Computed values

- MnAu2Al [P4/mmm], neutral Au vacancy, 32-atom cell, from the pure elements: r2SCAN+rVV10 (remark: not the ground state; doubtful: it includes the strain energy of another functional's geometry) E_f 1.01 eV
- Ti₄Pt₄Ge₃Si [R3m], neutral Pt vacancy (site 3 of 4), vs. pure elements, 36 atoms/cell: SG4 (remark: doubtful: it includes the strain energy of another functional's geometry) E_f 3.55 eV
- Sr₁₀Bi₄O₃ [I4/mmm], neutral Sr vacancy (site 2 of 4), vs. pure elements, 34 atoms/cell: r2SCAN+D3(BJ)+SOC (remark: doubtful: it includes the strain energy of another functional's geometry) E_f -0.74 eV
- Ga₂NP [Cm], neutral Ga vacancy (site 1 of 4), vs. pure elements, 32 atoms/cell: r2SCAN+D3(BJ) (remark: doubtful: it includes the strain energy of another functional's geometry) E_f 2.95 eV
- K₃ScTa₂O₉ [P3̄m1], neutral O vacancy (next to 2 Ta), vs. pure elements, 30 atoms/cell: r²SCAN E_f -0.38 eV
- Cd₆HgS₅Se₂ [R3m], neutral S vacancy (site 4 of 5), vs. pure elements, 42 atoms/cell: PET-MAD-S 1.6+D3(BJ) (machine-learned potential) E_f 3.17 eV
- Zr3AuC [Cmcm], neutral Zr vacancy (15-fold site), 30-atom cell, from the pure elements: HSE06 (remark: doubtful: it includes the strain energy of another functional's geometry) E_f 4.71 eV
- Sn₃Ge₄S₃Te₄ [Cm], neutral S vacancy (site 1 of 3), vs. pure elements, 42 atoms/cell: r²SCAN E_f 2.36 eV
- MoMnF₅ [C2/c], neutral F vacancy (site 2 of 3), vs. pure elements, 28 atoms/cell: PBEsol E_f 4.79 eV
- In₃Al₂Sb₅ [Cm], neutral antisite Al on the In sublattice (site 1 of 2), vs. pure elements, 30 atoms/cell: r²SCAN E_f -0.03 eV
- Sc₄As₃Se [Cmmm], neutral As vacancy (site 1 of 2), vs. pure elements, 32 atoms/cell: SG4 (remark: doubtful: it includes the strain energy of another functional's geometry) E_f 3.45 eV
- BaPd2Ga [Pmmn], neutral Ba interstitial, 32-atom cell, from the pure elements: PET-OMat-S (machine-learned potential) E_f 2.10 eV
- La₂Ni₄InGa₃ [P4̄m2], neutral antisite Ga on the Ni sublattice (site 2 of 3), vs. pure elements, 30 atoms/cell: PBEsol E_f -0.02 eV
- Pb3Sn3S4Se2 [P3m1], neutral Pb-on-Se antisite (next to 6 Sn), 36-atom cell, from the pure elements: r²SCAN E_f 2.39 eV
- Zr₄N [Pm3̄m], neutral Zr vacancy (12-fold site), N-rich limit, 40-atom supercell: PET-MAD-S 1.6 (machine-learned potential) E_f 0.76 eV
- CuAlGe [F-43m], neutral Al interstitial, 24-atom cell, from the pure elements: PBEsol E_f 1.88 eV
- Ti₅Al₂N₃ [R3̄m], neutral Ti self-interstitial, vs. pure elements, 40 atoms/cell: PBEsol E_f 4.47 eV
- Ba5Bi3O [Fmmm], neutral Ba vacancy (12-fold site), 36-atom cell, from the pure elements: MACE-MPA-0 (machine-learned potential) (remark: doubtful) E_f 2.38 eV
- V₂Pd [Fd3̄m], neutral vanadium vacancy, Pd-rich limit, 24-atom supercell: LDA (remark: doubtful: it includes the strain energy of another functional's geometry) E_f 1.19 eV
- Ga₅N₂As₃ [C2], neutral Ga self-interstitial, vs. pure elements, 30 atoms/cell: vdW-DF2 (remark: doubtful: it includes the strain energy of another functional's geometry) E_f 4.87 eV
- MgZr3Pt2PdAl2 [Cm], neutral Al-on-Pt antisite, 27-atom cell, from the pure elements: HSE06 (remark: doubtful: it includes the strain energy of another functional's geometry) E_f 1.83 eV
- Mg₂Y₃Ag [P4/mmm], neutral Mg vacancy, vs. pure elements, 24 atoms/cell: PBEsol E_f 1.54 eV
- RbGeSbBr₆ [P312], neutral interstitial F, vs. pure elements, 27 atoms/cell: PBEsol E_f -0.19 eV
- HfTaNbC3 [P4mm], neutral C vacancy (next to 4 Nb and 2 Ta), 48-atom cell, from the pure elements: MS-PBEl (remark: doubtful: it includes the strain energy of another functional's geometry) E_f 0.09 eV